Simulation summary

- GeAsSe (Pnna), P at an interstitial site: r2SCAN+rVV10 (remark: the guest may have taken a host atom's site) Bader charge of the P atom in charge state +3 -0.40 e, Bader charge of the P atom in charge state +2 -0.44 e
- 4H-SiC(000-1) with hydrogen surface termination, neutral P atom on C's site, 0.98 nm² supercell: r2SCAN+rVV10 (remark: a state is metallic, and so sensitive to the k-mesh; charges from the smooth valence density) Bader charge of the P atom (in the third atomic layer) -2.01 e, Bader charge of the P atom (in the fifth atomic layer) -2.07 e
- YAl3N4 (Cm), P on N's site, an ordered alloy, on the 2a site with 4 Al neighbours at a mean 2.02 Å: DFT-r2SCAN Bader charge of the P atom in charge state 0 -2.31 e
- 1T-HfS2 (P-3m1), interstitial P: r2SCAN+rVV10 (remark: the guest may have taken a host atom's site) Bader charge of the P atom in charge state +3 0.83 e